Simulation summary

According to ωB97X-D3(BJ), gaseous SnBrI3⁻ (doublet, anion of: bromotriiodotin) has a minimum Hirshfeld spin population on any I atom of 0.21 and a maximum Hirshfeld spin population on a single I atom of 0.25.
At the ωB97X-D3(BJ) level, gaseous CBrI3⁻ (doublet, anion of: bromotriiodomethane) shows a minimum Hirshfeld spin population on any I atom of 0.09 and a maximum Hirshfeld spin population on a single I atom of 0.45.
At the ωB97X-D3(BJ) level, gaseous SnFI3⁺ (doublet, cation of: fluorotriiodotin) shows a minimum Hirshfeld spin population on any I atom of -0.01 and a maximum Hirshfeld spin population on a single I atom of 0.50.
At the ωB97X-D3(BJ) level, gaseous SnMeI3⁺ (doublet, cation of: triiodo(methyl)tin) shows a minimum Hirshfeld spin population on any I atom of 0.00 and a maximum Hirshfeld spin population on a single I atom of 0.50.